NbWTe4, free-standing 2D crystal, ΔL/L_0 = +3% along the in-plane direction orthogonal to a shortest lattice vector, other dimensions clamped by PBEsol -> average nearest-neighbor distance 2.734 angstrom, thickness d from the bottommost to the topmost atom 3.788 angstrom, min. W–1NN distance 2.721 angstrom, d_max from W to its first coordination shell 2.737 angstrom
Pt4Pd2Ge3 [Amm2, No. 38], at the lattice parameters of Pt4Ni2Ge3 by PBE -> average nearest-neighbor distance 2.473 angstrom, average distance from the Pd site to its 4 nearest neighbors 2.453 angstrom